{"formula": "tetragonal NiCu4", "sg": "I4/m", "case": "under biaxial strain of -1.2% in the (001) plane", "xc": "LDA", "average DOS within approximately ±0.2 eV of the Fermi level [states/eV per atom]": 0.422}
{"formula": "InN", "sg": "P-6m2", "xc": "AM05", "average DOS within approximately ±0.2 eV of the Fermi level [states/eV per atom]": 0.185, "average band velocity magnitude at E_F [10⁵ m/s]": 3.973}
{"formula": "cubic Mn6AlGaN2", "sg": "Fm-3m", "xc": "optB88-vdW", "average DOS within approximately ±0.2 eV of the Fermi level [states/eV per atom]": 0.698, "spin polarisation of the electronic states near the Fermi level [%]": -29.66, "maximum site-projected spin moment [Bohr magnetons]": 0.997}
{"formula": "cubic Ba2IrZnO6", "sg": "Fm-3m", "xc": "PBEsol+SOC", "remark": "not the ground state", "average DOS within approximately ±0.2 eV of the Fermi level [states/eV per atom]": 0.512, "maximum site-projected spin moment [Bohr magnetons]": 0.797, "largest single-atom μ_orb (magnitude) [Bohr magnetons]": 0.080}
{"formula": "monoclinic Pt4Si3Ge", "sg": "Pm", "case": "uniaxially strained by -3% along [001]", "xc": "TASK", "average DOS within approximately ±0.2 eV of the Fermi level [states/eV per atom]": 0.212}
{"formula": "hexagonal Ti2NAs", "sg": "P63/mmc", "case": "in the unit cell of Ti2NP", "xc": "MS2", "average DOS within approximately ±0.2 eV of the Fermi level [states/eV per atom]": 0.299}
{"formula": "rhombohedral Sc3As2", "sg": "R-3m", "xc": "LDA", "average DOS within approximately ±0.2 eV of the Fermi level [states/eV per atom]": 0.889}
{"formula": "Ge2SiC", "sg": "P-4m2", "case": "at 6 GPa", "xc": "r²SCAN", "average DOS within approximately ±0.2 eV of the Fermi level [states/eV per atom]": 0.040}
{"formula": "orthorhombic TiMoAuAl", "sg": "Pmmm", "xc": "GGA-PBEsol", "average DOS within approximately ±0.2 eV of the Fermi level [states/eV per atom]": 0.673, "average band velocity magnitude at E_F [10⁵ m/s]": 3.104, "VRH shear modulus G [GPa]": 74.18, "Hill-averaged Young's modulus [GPa]": 195.9, "Drude plasma energy ħω_p averaged over directions [eV]": 3.896, "ρ_0λ averaged over transport directions [10⁻¹⁶ Ω m²]": 13.60}
{"formula": "rhombohedral MgLaCd2", "sg": "R-3m", "case": "in the unit cell of MgLaAg2", "xc": "LDA", "average DOS within approximately ±0.2 eV of the Fermi level [states/eV per atom]": 0.562, "average band velocity magnitude at E_F [10⁵ m/s]": 5.153}
{"formula": "tetragonal Cr4C5", "sg": "I4/m", "xc": "r²SCAN", "average DOS within approximately ±0.2 eV of the Fermi level [states/eV per atom]": 0.797}
{"formula": "hexagonal Sr2NiAl2Ga", "sg": "P-6m2", "case": "in the unit cell of Sr2PdAl2Ga", "xc": "BLYP", "average DOS within approximately ±0.2 eV of the Fermi level [states/eV per atom]": 0.760}
{"formula": "monoclinic molybdenum diphosphide", "sg": "C2/m", "xc": "r2SCAN+SOC", "average DOS within approximately ±0.2 eV of the Fermi level [states/eV per atom]": 0.224}
{"formula": "CaMgSi", "sg": "P4/nmm", "xc": "GGA-PBEsol", "average DOS within approximately ±0.2 eV of the Fermi level [states/eV per atom]": 0.127, "VRH shear modulus G [GPa]": 36.85, "Hill-averaged Young's modulus [GPa]": 89.18, "second-order elastic constant C11 [GPa]": 104.3, "second-order elastic constant C12 [GPa]": 16.84, "second-order elastic constant C13 [GPa]": 31.47}
{"formula": "tetragonal CaPt3Ga4", "sg": "P4/mmm", "xc": "r²SCAN", "average DOS within approximately ±0.2 eV of the Fermi level [states/eV per atom]": 0.403}
{"formula": "TaNbPd2", "sg": "P4/mmm", "xc": "HSE12s", "average DOS within approximately ±0.2 eV of the Fermi level [states/eV per atom]": 0.664}
{"formula": "hexagonal NbAgRu", "sg": "P63/mmc", "xc": "HSE06", "average DOS within approximately ±0.2 eV of the Fermi level [states/eV per atom]": 0.779}
{"formula": "LaPdSiN", "sg": "P4/nmm", "xc": "r²SCAN", "average DOS within approximately ±0.2 eV of the Fermi level [states/eV per atom]": 0.390}
{"formula": "Cu2GeTe3", "sg": "Imm2", "xc": "HSE06", "average DOS within approximately ±0.2 eV of the Fermi level [states/eV per atom]": 0.065}
{"formula": "trigonal VReP2", "sg": "P-3m1", "xc": "GGA-PBEsol", "average DOS within approximately ±0.2 eV of the Fermi level [states/eV per atom]": 0.519, "average band velocity magnitude at E_F [10⁵ m/s]": 4.289, "VRH shear modulus G [GPa]": 144.7, "Hill-averaged Young's modulus [GPa]": 358.8, "second-order elastic constant C11 [GPa]": 333.2, "second-order elastic constant C12 [GPa]": 133.8}
{"formula": "rhombohedral Zr3Te4", "sg": "R-3m", "xc": "LDA", "average DOS within approximately ±0.2 eV of the Fermi level [states/eV per atom]": 0.790}
{"formula": "tetragonal NbCrN", "sg": "P4/nmm", "case": "uniaxially strained by +2% along [001]", "xc": "LDA", "average DOS within approximately ±0.2 eV of the Fermi level [states/eV per atom]": 0.361, "elastic strain energy [meV per atom]": 6.437, "stress along the uniaxial loading direction (positive for tension) [GPa]": 9.682}
{"formula": "HfCu4Al3", "sg": "P4/mmm", "xc": "HISS", "average DOS within approximately ±0.2 eV of the Fermi level [states/eV per atom]": 0.230}
{"formula": "Ti3ZrC4", "sg": "P-6m2", "xc": "HSE06", "average DOS within approximately ±0.2 eV of the Fermi level [states/eV per atom]": 0.128}